DFT results

According to DFT (LDA), Bi2SnPd (Cmmm, orthorhombic) (remark: doubtful) has an average Fermi velocity of 8.555 10⁵ m/s.
At the DFT-PBEsol level, BaSrPt (I4mm) (on the lattice of BaSrCu) (remark: doubtful) shows an average Fermi velocity of 2.845 10⁵ m/s.
According to TM, B2 iron monosilicide (-1% (110) biaxial strain) has an average Fermi velocity of 1.563 10⁵ m/s, a strain energy E_s of 3.128 meV atom⁻¹ and an average in-plane normal stress (+ tensile, − compressive) of -4.946 GPa.
According to DFT (LDA), Al2ScZn (F-43m) (remark: doubtful) has an average Fermi velocity of 6.081 10⁵ m/s.
At the DFT-r2SCAN level, Ba2PdCu (R3m) (remark: doubtful) shows an average Fermi velocity of 3.568 10⁵ m/s.
At the DFT-r2SCAN level, CoLuC2 (Amm2, orthorhombic) (remark: doubtful) shows an average Fermi velocity of 2.512 10⁵ m/s.
According to WC, AlZn2 (P-3m1, trigonal) (remark: doubtful) has an average Fermi velocity of 12.33 10⁵ m/s.
According to HISS, InAg2Ca (Fm-3m, cubic) (fixed YAg2In cell) (remark: doubtful) has an average Fermi velocity of 9.642 10⁵ m/s.
According to DFT-PBEsol, VAgGa2 (P4/mmm) (remark: doubtful) has an average Fermi velocity of 4.037 10⁵ m/s.
According to DFT (LDA), RuY2Ca (P4/mmm, tetragonal) (remark: doubtful) has an average Fermi velocity of 2.586 10⁵ m/s.
At the DFT-r2SCAN level, nickel trialuminide (NiAl3) (Pmmm, orthorhombic) (remark: doubtful) shows an average Fermi velocity of 7.322 10⁵ m/s.
At the revTPSS level, Ti3In (Pm-3m) (remark: doubtful) shows an average Fermi velocity of 2.018 10⁵ m/s.
At the DFT-r2SCAN level, RhIr (Pmmn, orthorhombic) (remark: doubtful) shows an average Fermi velocity of 4.885 10⁵ m/s.
At the DFT-PBEsol level, La2SrIn (P4/mmm) shows an average Fermi velocity of 1.967 10⁵ m/s, a free-carrier plasma energy averaged over all directions of 2.957 eV, an ab-plane unscreened plasma frequency of 3.353 eV, a ħω_p,c of 1.937 eV, an orientation-averaged ρλ product of 15.04 10⁻¹⁶ Ω m² and an in-plane ρλ product of 12.20 10⁻¹⁶ Ω m².
At the DFT-HSE06 level, Ag3Si (Cmmm) (remark: doubtful) shows an average Fermi velocity of 10.99 10⁵ m/s.
At the BEEF-vdW level, L12-ordered Pt3Cr (remark: doubtful) shows an average Fermi velocity of 2.752 10⁵ m/s.
According to r2SCAN+SOC, Ga2CdZr (P4/mmm, tetragonal) (remark: doubtful) has an average Fermi velocity of 7.955 10⁵ m/s.
At the DFT-HSE06 level, InPtY2 (P4/mmm, tetragonal) (remark: doubtful) shows an average Fermi velocity of 6.081 10⁵ m/s.
According to r2SCAN+SOC, ZnPdSrBa (R3m, rhombohedral) (remark: doubtful) has an average Fermi velocity of 3.353 10⁵ m/s.
At the DFT-HSE06 level, beta-zirconium monosilicide (Cmcm, orthorhombic) (remark: doubtful) shows an average Fermi velocity of 5.727 10⁵ m/s.
At the DFT-HSE06 level, In2ZnTi (P4/mmm, tetragonal) (fixed ScZnIn2 cell) (remark: doubtful) shows an average Fermi velocity of 6.673 10⁵ m/s.
At the HSEsol level, RhNbTaTi (F-43m, cubic) (fixed TiTaMoRh cell) (remark: doubtful) shows an average Fermi velocity of 3.431 10⁵ m/s.
At the optPBE-vdW level, ordered PtIn0.5Ga0.5 (P4/mmm, tetragonal) (remark: doubtful) shows an average Fermi velocity of 7.188 10⁵ m/s.
According to TM, GaNb (Cmcm, orthorhombic) has an average Fermi velocity of 4.524 10⁵ m/s.